Computed values

| Formula | Space group | experiment | Theory | Result |
|---|---|---|---|---|
| hexagonal Ti3Sn | - | - | GAM | DOS near E_F (about ±0.2 eV) 1.107 states/eV per atom |
| monoclinic iodine(I) chloride | P21/c | density 3.86 g/cm³ (293 K, approximate) | rVV10 | lattice constant a 11.65 Å; lattice constant b 4.319 Å; cell length c 11.98 Å; mass per unit volume 4.043 g/cm3; average nearest-neighbour interatomic distance 2.546 Å; interaxial angle β in the conventional cell 117.8 deg |